DFT results

Crystal	System	Functional	Remark	Total energy relative to the AbA BcB configuration [meV per unit cell]	Distance from the top atomic plane of the lower layer to the bottom atomic plane of the upper layer [Å]
WSSe homobilayer stacked AbA AbA, atomic sequence S-W-Se-Se-W-S from the bottom	biaxially strained by -2%, stacking written from the bottom layer up, anion sites capitalized	optB86b-vdW	not checked against measurements; sensitive to the choice of valence shells	59.02	3.803